* ThCr4Al8 in I4/mmm, neutral Al vacancy (12-fold site), 26-atom cell, from the pure elements: PET-OMat-S (machine-learned potential) ΔE<sub>f</sub> 2.37 eV
* fluorite-type platinum dialuminide, neutral aluminum vacancy defect, 24-atom host supercell, Pt-rich regime: GGA-PBEsol ΔE<sub>f</sub> 1.29 eV
* CsKBr2 in R-3m, (11-20) surface, 7.5 Å film: GGA-PBE surface energy σ 0.18 J/m^2
* rock-salt AlAs in Fm-3m, Se substituting for As, 1 in 27: LAK (remark: doubtful: it includes the strain energy of another functional's geometry) substitution energy -0.94 eV
* Sn<sub>4</sub>SeS<sub>3</sub> in Pm, No. 6, nanosheet, thickness 1 layer: r²SCAN (remark: doubtful) ionisation energy 4.42 eV
* CsAuO in Cmcm, (100) surface, 11.6 Å film: GGA-PBEsol calculated band gap 1.29 eV
* Sr<sub>2</sub>TiSnO<sub>6</sub> in I4/m, No. 87, (100) slab, 5.6 Å slab: r²SCAN surface energy σ 1.10 J/m^2
* SnSi<sub>3</sub>O<sub>8</sub> in Immm, No. 71, bismuth replacing tin, 1/4 substitution: WC (remark: doubtful: it includes the strain energy of another functional's geometry) substitution energy 4.52 eV